{"compound": "(102)-oriented MgCdZn₂S₄ surface", "space_group": "I-4, No. 82", "system": "against: Si", "method": "band alignment (HSE06, as a correction to r2SCAN+rVV10)", "ΔEc relative to Si (HSE06, lowest-energy surface) [eV]": 0.75, "HSE06 hole injection barrier from silicon at the most stable surface [eV]": 1.39, "lower of the electron and hole barrier heights from silicon calculated with HSE06 [eV]": 0.75}